## (1̄11)-oriented monoclinic ZrO₂ after surface hydroxylation (4.5 × 10¹⁴ OH/cm² in bridging sites), surface Zr atom (bonded to 6 O, and to C of the adsorbate; 1.2 Å below the adsorbate-free surface's top heavy atom) beside intact adsorbed MgCp2, coverage 0.75 per nm²
HSE06 ΔSCF on r2SCAN+rVV10 geometries results
remark: its lab check passed, but had no case like this; partly dissociated, with a bond stretched by over 18%; a bond of the surface opens; less sure, as electrons probably drifted into a level that the hole pulls down; less sure for a transition metal in a compound
Zr 3d5/2 core-level shift with respect to the substrate line: 0.11 eV